tetragonal MgFeSi4O10 [P4/ncc, tetragonal] by r2SCAN+U -> hydrostatic pressure coefficient of the energy gap 0.3 meV/GPa, computed dE_g/d ln V -0.03 eV, computed hydrostatic deformation potential of the lowest direct gap (dE/d ln V) -0.03 eV, volume scaling exponent of the magnetic moment -0.02, incompressibility K 117 GPa
Cs3In3(PO4)4 [C2/c] by r2SCAN -> hydrostatic pressure coefficient of the energy gap 84.5 meV/GPa, computed dE_g/d ln V -4.90 eV, computed hydrostatic deformation potential of the lowest direct gap (dE/d ln V) -5.80 eV, incompressibility K 58.0 GPa